w-AlN, substitutional beryllium on the aluminum site (Be_Al), total magnetization (μB): 1 for q = 0, 0 for q = -1 by r²SCAN (remark: from an extrapolated curve; such barriers missed their lab check, and real ones can be far lower) -> hole capture barrier Eb (classical, CCD, initial charge state q = -1) 0.04 eV, Marcus barrier for valence-band hole capture by the -1 charge state 0.06 eV
ZnInGaO₄ (R3m), substitutional aluminum on the indium site (Al_In), ordered structure, neutral charge state, defect concentration 1×10²⁰ cm⁻³ by r2SCAN + T-matrix and Boltzmann transport (remark: this method missed its lab check; the real, disordered material conducts heat much less well) -> average inverse relaxation time for phonon-defect scattering at 1.5 THz (force-constant change ΔK only) 0.35 ns⁻¹
gas-phase dissociative electron attachment e⁻ + RuCpEt → RuEt⁻ + Cp by CCSD(T)//ωB97X-D3(BJ) (remark: not checked against measurements; some of this molecule's thresholds have a large triples correction) -> thermochemical reaction threshold ΔE(0 K) 3.78 eV
amorphous phase of In-Ga-Zn-O with 1:3:2 cation stoichiometry, O atom (bonded to 2 Ga and 1 Zn; 2.49 Å from the defect) at an O vacancy (charge +2; the missing O was bonded to 2 Ga and 1 Zn; nearest metals Ga at 2.0 Å, Zn at 2.2 Å, Ga at 2.2 Å, Ga at 2.9 Å and Ga at 2.9 Å) by r²SCAN (remark: not checked against measurements; a learned potential made the glass; without the cell's charged background, about 0.2 eV higher per unit of positive charge; with the core hole its sign may differ) -> O 1s XPS binding energy shift (initial-state approximation) referenced to the mean of all O sites in the defect-free film 0.41 eV, change in the atom's initial-state O 1s binding energy on introducing the defect 0.67 eV
P-4m2 InAlP₂ doped with 6.8×10^20 cm^-3 S on P sites (3.12% substitution), long-range-ordered alloy, regularly spaced neutral dopants, constrained to the pristine r2SCAN cell, no SO coupling by r²SCAN (remark: not checked against measurements) -> height of the Fermi level above the conduction band bottom for rigid-band doping of the pure crystal to the same free-electron density 0.264 eV, Fermi-level DOS of the undoped crystal in the rigid-band approximation (RBA) at the same electron density n 4.8e+21 per eV per cm³
GaN(101̄0) with one NH₂ on each top Ga and one H on each top N, recoil ejection of NH2 from the surface, center-of-mass impulse on NH₂ along the outward normal, with its N atom 0.73 Å below the highest atom and 1 N-Ga bond to the substrate, cell area 0.99 nm², T = 0 K by r²SCAN (remark: not checked against measurements) -> energy cost of removing a neutral NH₂ group with both fragment and surface held rigid 3.87 eV
aqueous Si-O scission with H₃PO₄ as the etching species (SiF₃-OSiH₃ cluster for SiO₂), 4 extra explicit H2O, [etchant] = 1 M, associative pathway by PBE0-D3(BJ)/SMD//B3LYP-D4 (remark: this method missed its lab check) -> G(TS4) − G(separated reactants) for H transfer at 25 °C 33.4 kJ mol⁻¹, relative Gibbs energy of intermediate 4 (adduct, 25 °C, separated reactants taken as zero) 23.9 kJ mol⁻¹, G(TS5, Si–O cleavage) − G(separated reactants) at 25 °C 46.9 kJ mol⁻¹, G(product complex) − G(separated reactants) at 25 °C 27.5 kJ mol⁻¹
reaction CoCp(CO)2* → Co(CO)2* + (Cp)* on Co/Si-terminated CoSi(100) precovered with 6.4 Cl per nm², 1.56 nm² surface supercell by RPBE//rev-vdW-DF2 (remark: the surface itself rearranges; the layer rearranges into a higher form than its reference, and a lower one may exist; any barrier to entering the layer is left out; DFT didn't follow the whole path) -> ETS relative to the gas-phase reactant 2.66 eV
pristine iridium (111) substrate, N atom (bonded to O and Co) of intact adsorbed Co(CO)3(NO), coverage = 0.98/nm2 by PBEsol ΔSCF on r2SCAN+rVV10 geometries (remark: not checked against measurements; at best metastable, as a reacted form is lower) -> N 1s BE shift (adsorbate-free surface WF added, ref. N bound to O and Co in Co(CO)₃(NO) gas) -2.43 eV
surface step Al(CH₃)₃Cl* + RuCl(CO)₃* → Ru(CH₃)Cl(CO)₃* + Al(CH₃)₂Cl* on the Al/Ru-terminated (110) face of RuAl by harmonic transition-state theory on r2SCAN+rVV10//rev-vdW-DF2 (remark: the same calculation in rev-vdW-DF2 missed its lab check on barriers; the barrier may be far too high, as the path may not begin at the reactant's lowest pose; only an estimate, as no saddle converged; the slab's lower magnetic state isn't used) -> log10 of the forward rate coefficient in s⁻¹ per surface site at 200 °C, for unit coverages of the reactants -2.7, log10 of the forward rate coefficient in s⁻¹ per surface site at 300 °C, for unit coverages of the reactants 0.2, log10 of the forward rate coefficient in s⁻¹ per surface site at 400 °C, for unit coverages of the reactants 2.2, log10 kb (s⁻¹ per site, unit coverages) at 300 °C -8.7
α-cristobalite SiO2(101) with 4.9 single silanols per nm², band of the umbrella of CH3 bonded to C (mixed with the C-C stretch of CH2 bonded to C and Ru; 4 modes per cell) at the reacting site after the step O-H* + Ru(EtCp)(dmpd) → O-Ru(dmpd)* + EtCpH (dmpd = 2,4-dimethylpentadienyl), 1.6 nm² cell by rev-vdW-DF2 (remark: such values missed their lab check in r2SCAN+rVV10; the product may have lower forms) -> ω_harm (intensity-weighted mean) 1359 cm-1
reaction Ru(dmpd)2* → Ru(dmpd)* + dmpd* on Ru(10-15) precovered with 5.9 CO per nm², 1.69 nm² cell, dmpd: 2,4-dimethylpentadienyl by r2SCAN+rVV10//rev-vdW-DF2 (remark: the same calculation in rev-vdW-DF2 missed its lab check on clean surfaces' barriers; a lower path may have been missed; DFT didn't follow the whole path) -> transition-state energy relative to the adsorbed reactant 0.07 eV
amorphous In-Ga-Zn oxide (In:Ga:Zn = 5:1:6), O atom (bonded to 2 In and 1 Ga; to 3 In without the defect; 3.32 Å from the defect) at interstitial H (charge +1; as a hydroxyl; nearest metals Zn at 2.4 Å, Zn at 2.4 Å, In at 2.6 Å, Ga at 2.7 Å and In at 2.9 Å) by r²SCAN (remark: such values missed their lab check; a learned potential made the glass) -> ¹⁷O quadrupolar coupling constant C_Q 4.75 MHz, electric-field-gradient (EFG) asymmetry η 0.53
reaction (Cp)* → CHCHCHCHCH* on Co/Si-terminated CoSi2(110) by harmonic transition-state theory on r2SCAN+rVV10//rev-vdW-DF2 (remark: the same calculation in rev-vdW-DF2 missed its lab check on barriers) -> log10 of the rate constant of the forward reaction in s⁻¹ at 200 °C 6.9, log10 of the rate constant of the forward reaction in s⁻¹ at 300 °C 8.2, log10 of the rate constant of the forward reaction in s⁻¹ at 400 °C 9.0, log10 kb(300 °C) in s⁻¹, backward reaction 6.1
SiH₂N(CH₃)₂(ads) → N(CH₃)₂(ads) + SiH₂(ads) on NiSi(010) (Ni–Si termination, axis order b < a < c) by harmonic transition-state theory on optB88-vdW//rev-vdW-DF2 (remark: the same calculation in rev-vdW-DF2 missed its lab check on barriers) -> log10 of the rate constant of the forward reaction in s⁻¹ at 200 °C 11.3, log10 of the rate constant of the forward reaction in s⁻¹ at 300 °C 11.6, log10 of the rate constant of the forward reaction in s⁻¹ at 400 °C 11.9, log10 kb (s⁻¹ per site, unit coverages) at 300 °C 9.8
baddeleyite (ZrO₂), niobium–fluorine defect pair (Nb_Zr–F_O), charge +1, spin 1/2, on the O site with 3 Zr at a mean 2.09 Å, about C1 symmetry, nucleus: Nb with 6 O at 1.99 to 2.22 Å and 1 F at 2.23 Å, part of the defect and with the most spin by HSE (remark: not checked against measurements) -> ⁹³Nb NQCC 98.6 MHz, EFG asymmetry (Vxx − Vyy)/Vzz 0.85
gaseous Ge(iPr)Cl3, name: trichloro(isopropyl)germane by CCSD(T)//ωB97X-D3(BJ) (remark: not checked against measurements) -> VIE 10.79 eV, first adiabatic ionization energy 9.90 eV, adiabatic electron affinity (AEA) 1.13 eV, E(neutral) − E(anion) at the anion's equilibrium geometry 2.96 eV
gas-phase dissociative ionization e⁻ + ZrCp(NH2)2 → ZrCp(NH2) + NH2⁺ + 2 e⁻ by CCSD(T)//ωB97X-D3(BJ) (remark: not checked against measurements) -> thermochemical reaction threshold ΔE(0 K) 15.52 eV
an O vacancy with added N near the interface of Al2O3 on Ga-terminated GaAs(001), 0.1 Å into the amorphous Al2O3 from interface 1, the upper cation-terminated (001) face of GaAs against Al2O3 by r²SCAN (remark: one site in one model; one charge is only metastable; the same calculation in HSE06 missed its lab check) -> ε(0/-1) − E_VBM, GaAs -0.09 eV
amorphous In-Ga-Zn oxide (In:Ga:Zn = 1:4:1), Ga atom (bonded to 4 O at 1.81 to 1.87 Å) (the lower in coupling of 2 such), defect-free, quenched sample 5 by HSE06 on r2SCAN geometries (remark: such values missed their lab check; a learned potential made the glass) -> ⁷¹Ga quadrupole coupling C_Q (eQV_zz/h) -20.6 MHz
amorphous phase of In-Ga-Zn-O with 2:3:1 cation stoichiometry, Ga atom (bonded to 4 O; 2.80 Å from the defect) at an O vacancy (charge 0; the missing O was bonded to 3 In and 1 Ga; nearest metals In at 1.7 Å, In at 2.3 Å, Ga at 2.5 Å, Ga at 2.8 Å and In at 2.8 Å) by r²SCAN (remark: not checked against measurements; a learned potential made the glass; with the core hole its sign may differ) -> Ga 1s XPS binding energy shift (initial-state approximation) referenced to the mean of all Ga sites in the defect-free film -0.05 eV, change in the atom's initial-state Ga 1s binding energy on introducing the defect 0.20 eV
gaseous Mo(iPrCp)2H, name: hydridobis(isopropylcyclopentadienyl)molybdenum by G0W0@ωB97X-D3(BJ)//ωB97X-D3(BJ) (remark: not checked against measurements) -> vertical ionization energy from occupied level 13 (counted from the HOMO, degenerate levels as one) 12.9 eV, vertical ionization energy from occupied level 14 (counted from the HOMO, degenerate levels as one) 13.1 eV, vertical ionization energy from occupied level 15 (counted from the HOMO, degenerate levels as one) 13.4 eV, vertical ionization energy from occupied level 16 (counted from the HOMO, degenerate levels as one) 13.7 eV, vertical ionization energy from occupied level 17 (counted from the HOMO, degenerate levels as one) 13.9 eV, vertical ionization energy from occupied level 18 (counted from the HOMO, degenerate levels as one) 14.6 eV
gas-phase reaction MoF₅ + H₂O₂ → Mo(OOH)F₄ + HF by PW6B95-D3(BJ)//ωB97X-D3(BJ) (remark: the same calculation in ωB97M-V missed its lab check on transition metals' reaction enthalpies) -> enthalpy of reaction at 298 K -16.2 kJ mol⁻¹
[NbO(C₁₀H₁₃N₂O₈)(H₂O)](aq), pentagonal bipyramidal, singlet, ligand bound by 2 amine N and 3 carboxyl O, protonated at carboxyl O; ligand, in any protonation state: ethylenediaminetetraacetate by ωB97M-V/SMD//B3LYP-D4 with 12 explicit outer waters -> net IAO charge on the outer-sphere waters -0.06 e
[Ru(C₂H₇NO)₂(H₂O)₂]2+ (solvent: water), octahedral, singlet, ligand bound by 2 alcohol OH and 2 amine N, protonated at coordinated alcohol O ×2; ligand, in any protonation state: ethanolamine by B3LYP-D4/C-PCM with 12 explicit outer waters -> mean length of the Ru–N bonds to the ligand's amine donors 2.097 Å, mean Ru–OH(alcohol) bond length 2.167 Å, mean Ru–O(H2O) bond length 2.180 Å, nHB donated to outer-shell waters 9, number of hydrogen bonds donated to the solute by outer-shell water molecules 3
Si(111) with every atop Si site capped by one H atom, ordered monolayer of the alkene C8H7F9 (Si-H* + R-CH=CH2 → Si-CH2CH2R*, R = 1H,1H,2H,2H-perfluorohexyl) by r2SCAN+rVV10 on rev-vdW-DF2 geometries (remark: not checked against measurements; a small difference, which magnifies errors) -> reaction energy per additional molecule as coverage goes from 2.23 to 2.61 nm⁻² (negative if favourable) -1.9 eV, reaction energy per additional molecule as coverage goes from 2.61 to 3.13 nm⁻² (negative if favourable) -2.1 eV
monoclinic HfO₂, vacancy–sulfur defect pair (V_O–S_O), O sites: CN = 3 to Hf, d_avg = 2.08 Å, and CN = 3 to Hf, d_avg = 2.08 Å, M = 1 μB (q = +1), 0 μB (q = 0), metastable at q = 0 by DD-r2SCAN -> ΔQ (+1/0) 3.38 amu^½ Å, largest atomic displacement between the +1 and 0 charge states 0.16 Å
SiH₃CH₃ adsorbed on a MnP-type RhSi(011) slab (axes b < a < c), Si-terminated and precovered with 10.1 F per nm², 1.58 nm² surface supercell by rev-vdW-DF2 (remark: the surface itself rearranges; the layer rearranges into a lower form than its reference; the layer has a lower arrangement that the search missed; may include a further rebuilding of the surface) -> d(H_ads–Rh_surf), shortest 1.86 Å, C–H bond length in the adsorbate 1.10 Å, C–Si bond length in the adsorbate 1.86 Å, longest Si–H bond in the adsorbed species 1.59 Å
amorphous phase of In-Ga-Zn-O with 1:3:6 cation stoichiometry, O atom (bonded to 1 Ga and 3 Zn; 3.85 Å from the defect) at an O vacancy (charge +2; the missing O was bonded to 1 Ga and 2 Zn; nearest metals Zn at 2.3 Å, Zn at 2.4 Å, Zn at 2.9 Å, Ga at 3.0 Å and Ga at 3.1 Å) by r²SCAN (remark: such values missed their lab check; a learned potential made the glass; includes a lasting rearrangement of the glass) -> ¹⁷O quadrupolar coupling constant C_Q -2.76 MHz, electric-field-gradient (EFG) asymmetry η 0.38
wurtzite GaN co-doped with Be (16.7% of cation sites) and Ge (16.7% of cation sites), 0 GPa, Ga₃₂Be₈Ge₈N₄₈ quasirandom supercell, single configuration by r2SCAN+rVV10 -> mean BEC of N perpendicular to c -2.57 e, mean Born effective charge of nitrogen parallel to the c axis -2.70 e
clean anatase TiO₂(101), reaction MeOH → OMe* + H* (dissociative adsorption), 1.16 nm² surface cell by rev-vdW-DF2//r2SCAN+rVV10 (remark: not checked against measurements) -> adsorption energy E_ads of the reactant (negative = exothermic) -1.04 eV, energy change on forming the product from the separated reactants -0.79 eV
zinc-blende SiC, interstitial gold (Auᵢ) by HSE (remark: a lower state may be missing; the guest may have taken a host atom's site; this method missed its lab check on levels) -> zero-phonon line (ZPL) for electron capture at q = +2 1.64 eV, relaxation energy for electron capture in charge state +2 0.29 eV, mean energy of the phonons coupled to electron capture by a center of charge +2 80 meV, lower bound on the Huang–Rhys factor S for electron capture in charge state +2 3.6, classical energy barrier to non-radiative electron capture by the defect in charge state +2 1.58 eV, Eem (radiative e⁻ capture, initial charge +2) 1.35 eV